Within hybrid DFT (HSE06), a two-dimensional structure of WMo2O8 [P-3m1, No. 164] (thickness of 2 layers) is found to have a density of states within about 0.2 eV of the Fermi energy of 0.203 states/eV per atom. an Ag7Cu(100) slab [Cmmm, No. 65] (11.7 Å thick layer) was studied in optPBE-vdW, where its density of states within about 0.2 eV of the Fermi energy equals 0.269 states/eV per atom.